{"compound": "a-InGaZnO (In:Ga:Zn = 1:1:4)", "system": "Ga atom (bonded to 4 O; 3.86 Å from the defect) at an O vacancy holding one H (charge -1; as H on metal; the missing O was bonded to 1 In and 3 Zn; nearest metals Zn at 1.6 Å, Zn at 1.8 Å, In at 2.0 Å, Zn at 2.1 Å and Zn at 3.5 Å)", "method": "HSE06 on r2SCAN geometries", "remark": "such values missed their lab check; a learned potential made the glass; it may ionize in a larger cell; metals trap two of the electrons, and in HSE06 such forms are almost never as stable as charge +1", "⁷¹Ga quadrupolar coupling constant C_Q [MHz]": -16.1}